Computed values

[r²SCAN] LaRhCoGe2 (I4/mmm), random alloy: ΔE_mix = 0.7 meV/atom, mixing enthalpy interaction parameter = 0.007 eV per shared site, density = 8.18 g/cc, relative volume deviation from Vegard's law = 0.5 %